DFT results

SnIrTiLi in F-43m, #216
functional: DFT (LDA)
bulk elastic modulus: 174 GPa

InAuTi in P6_3/mmc, #194
functional: DFT (PBEsol)
bulk elastic modulus: 130 GPa

HgCd4Se5 in R3m, #160
functional: Stillinger-Weber (force field)
bulk elastic modulus: 53 GPa

CrV3Hf2 in R-3m, #166
functional: MACE-MPA-0 (machine-learned potential)
remark: doubtful: it relaxed to a cell whose proportions differ from the given one's by over 8%
bulk elastic modulus: 158 GPa

Zr2NaAsTe2 in R-3m, #166
functional: MACE-MPA-0 (machine-learned potential)
bulk elastic modulus: 46 GPa

BeZnSn2N4 in I-4
functional: DFT (PBEsol)
bulk elastic modulus: 156 GPa

Pb4GaZnCo6 in P6/mmm, #191
functional: DFT (PBEsol)
bulk elastic modulus: 120 GPa

NaICl6 in R-3, #148
functional: hybrid DFT (HSE06)
bulk elastic modulus: 8 GPa

Pt2CuAl in P4/mmm
functional: PET-OMAD-S (machine-learned potential)
bulk elastic modulus: 199 GPa

MoNbSi4 in C2/m, #12
functional: DFT (PBEsol)
bulk elastic modulus: 200 GPa

Co2CaSi2N in I4/mmm, #139
functional: MACE-MPA-0 (machine-learned potential)
bulk elastic modulus: 129 GPa

Zn3HgSe3Te in P3m1, #156
functional: DFT (PBEsol)
bulk elastic modulus: 55 GPa

Sr4As in Pm-3m, #221
functional: DFT (PBEsol)
bulk elastic modulus: 22 GPa

AlCsS2 in C2/c, #15
functional: DFT (PBEsol)
bulk elastic modulus: 17 GPa

ZnBaSiGe2 in I4mm, #107
functional: DFT (PBEsol)
bulk elastic modulus: 64 GPa

Ga2AlLi3O6 in C2/m, #12
functional: DFT (r2SCAN)
bulk elastic modulus: 146 GPa

AlAuSc2 in P4/mmm, #123
functional: DFT (PBEsol)
bulk elastic modulus: 94 GPa

La2YTl3S3TeSe2 in P1
functional: MACE-MPA-0 (machine-learned potential)
bulk elastic modulus: 33 GPa

Mg4CuGa in I422
functional: hybrid DFT (HSE06)
bulk elastic modulus: 50 GPa

RhPtCu2Te8 in C2/m
functional: PET-OMat-S (machine-learned potential)
bulk elastic modulus: 30 GPa

Ti2HfN3 in Immm
functional: DFT (PBEsol)
bulk elastic modulus: 284 GPa

CdRb2Cs2P2 in R-3m, #166
functional: DFT (PBEsol)
bulk elastic modulus: 15 GPa

TiSiO4 in I-4m2, #119
functional: AM05
bulk elastic modulus: 210 GPa

Al5GaP3As3 in Pmm2, #25
functional: DFT (r2SCAN)
bulk elastic modulus: 83 GPa

NiZr2As4 in P-4m2, #115
functional: hybrid DFT (HSE06)
bulk elastic modulus: 134 GPa

Ga2B4As3Sb3 in P3m1, #156
functional: DFT (PBEsol)
bulk elastic modulus: 93 GPa

PbSrSO6 in P312, #149
functional: DFT (PBEsol)
bulk elastic modulus: 99 GPa

AlGa3P2Sb2 in Cmm2, #35
functional: PET-OMAD-S (machine-learned potential)
bulk elastic modulus: 62 GPa

VN2F4 in P-1, #2
functional: rVV10
bulk elastic modulus: 15 GPa

Co5Mg in P-62m, #189
functional: PET-OMat-S (machine-learned potential)
bulk elastic modulus: 113 GPa

AlCuNiNb in F-43m, #216
functional: DFT (r2SCAN)
bulk elastic modulus: 183 GPa

CuRu in Pmma, #51
functional: HSE12
bulk elastic modulus: 199 GPa